Calculated properties

[r2SCAN molecular dynamics] (110)-oriented Si slab with each top Si atom singly terminated by H, recoil ejection of H from the surface, kick 50° from the outward normal at a random open azimuth to the H atom, which has 1 H-Si bond to the surface and is outermost, 1.25 nm² cell at 0 K (remark: not checked against measurements): outward kinetic energy left to the H once it has escaped (estimated after a recoil of 4.133 eV) = 0.01 eV, outward kinetic energy left to the H once it has escaped (estimated after a recoil of 4.36 eV) = 0.06 eV, outward kinetic energy left to the H once it has escaped (estimated after a recoil of 4.66 eV) = 0.13 eV, outward kinetic energy left to the H once it has escaped (estimated after a recoil of 5.976 eV) = 0.54 eV, outward kinetic energy left to the H once it has escaped (estimated after a recoil of 8.07 eV) = 1.33 eV